Simulation summary

Li2ZrWO6 in R3, -0.5% biaxial strain in the (0001) plane
functional: vdW-DF-cx
harmonic average of the effective mass of holes over crystal directions: 2.148 m0

AgLaO<sub>8</sub>W<sub>2</sub> in C2/m, (001) in-plane biaxial strain of -1%
functional: DFT (PBEsol)
E<sub>strained</sub> − E<sub>unstrained</sub>: 1.147 meV atom⁻¹
mean in-plane normal stress in the tension-positive convention: -1.147 GPa

Co<sub>3</sub>GeNiSi<sub>3</sub> in R3
functional: GFN1-xTB (tight binding)
average volume per atom: 12 Å^3/atom

Ni2GaAl in P4/mmm
functional: DFT (PBE)
a: 4.091 Å
cell length c: 2.928 Å
ρ: 7.254 g/cm3
average nearest-neighbour interatomic distance: 2.515 Å

1T-S<sub>2</sub>Ta
functional: vdW-DF-C09
frequency of the lowest Γ-point optical mode (negative values denote imaginary frequencies): 221.6 cm-1

Fe2PdMn in P3m1
functional: PET-OMat-S (machine-learned potential)
remark: not the ground state
bulk modulus B: 97 GPa

B2 LuAu in Pm-3m, -2% biaxial strain in the (111) plane
functional: revPBE+D3(BJ)+SOC
N(E) within ~0.2 eV of E<sub>F</sub>: 0.491 states/eV per atom
mean carrier speed at the Fermi energy: 6.783 10⁵ m/s

LiGa3 in Pm-3m
functional: MACE-MPA-0 (machine-learned potential)
Hill shear modulus: 14.95 GPa
aggregate Young's modulus Y (VRH): 40.06 GPa
single-crystal elastic constant C11: 62.67 GPa
single-crystal elastic constant C12: 31.13 GPa
single-crystal elastic constant C44: 14.43 GPa
Poisson's ratio (Voigt–Reuss–Hill average): 0.340